Computed values

crystal & functional & remark & energy of adsorption from the free atom (negative for stable adsorption) [eV] \\
\hline
C adatom on Ru(0001) & r²SCAN+rVV10 & not checked against measurements & -7.716 \\
a single Mo adatom on two layers of pseudomorphic Nb on Mo(110) & r²SCAN+rVV10 & this method missed its lab check on metal adatoms; the added element's arrangement is assumed & -3.805 \\